Computed values

[r2SCAN+rVV10] LaAtBr (space group Cmcm): optical absorption per unit volume of a small spherical particle in water between 400 and 700 nm = 8.9 μm²/μm³, optical absorption per unit volume of a small spherical particle in water between 700 and 1350 nm = 12 μm²/μm³
[r²SCAN] MnRh₇ (space group Fm-3m): E_f = -0.1 eV/atom